When an In atom (neighbours O at 2.05, 2.07, 2.18, 2.29 and 2.31 Å; nearest metal Ga at 3.11 Å; 2.08 Å from the defect) at an O vacancy holding one H (charge 0; as H on metal; the missing O was bonded to 1 In, 1 Ga and 2 Zn; nearest metals Ga at 2.0 Å, In at 2.1 Å, Zn at 2.1 Å, Ga at 2.9 Å and Zn at 3.3 Å) in amorphous InGaZnO$_{4}$ generated with a cooling rate of 3 K/ps is calculated with LAK on r2SCAN geometries (remark: a learned potential made the glass; this form is never the stable one in HSE06), the s contribution to the local spin moment in the PAW sphere is 0.021 electrons, the α minus β p-electron population in the atom's PAW sphere is 0.030 electrons and the d contribution to the atomic spin moment inside the PAW sphere is 0.016 electrons.